| formula | system | functional | remark | result |
|---|---|---|---|---|
| ZB GaAs | B incorporated on the As sublattice, -2 charge state, 1 × 10²⁰ defects per cm³, excluding phonon scattering by free carriers | r2SCAN + T-matrix and Boltzmann transport | this method missed its lab check on dopants that give free carriers; the defect's scattering is probably a little low | κ$_{lat}$(200 K) 46.4 W/m·K; κ$_{lat}$(400 K) 24.0 W/m·K; κ$_{lat}$(600 K) 16.0 W/m·K |
| amorphous ternary oxide containing indium and zinc in a mole ratio of 1 to 3 | O atom (bonded to 4 Zn; 3.68 Å from the defect) at an O vacancy holding two H (charge +2; as one H on metal and a hydroxyl; the missing O was bonded to 2 In and 2 Zn; nearest metals Zn at 1.8 Å, Zn at 2.3 Å, In at 2.5 Å, In at 2.6 Å and Zn at 2.8 Å) | DFT-r2SCAN | such values missed their lab check; a learned potential made the glass | ¹⁷O NMR quadrupolar coupling parameter C_Q 1.59 MHz; electric-field-gradient (EFG) asymmetry η 0.34 |